DFT results

C11H14O4 (P21) | r²SCAN+rVV10 | second-order elastic constant C11 31.1 GPa | second-order elastic constant C12 11.5 GPa | second-order elastic constant C13 9.0 GPa | second-order elastic constant C22 28.2 GPa | second-order elastic constant C23 17.1 GPa | second-order elastic constant C33 23.0 GPa